In5Al2GaTe8 (C2) by PET-OMat-S (machine-learned potential) (remark: doubtful: the cell and its end members may not have kept one structure) -> energy of mixing from In5Ga3Te8 and In5Al3Te8 in the C2 structure -37.44 meV/atom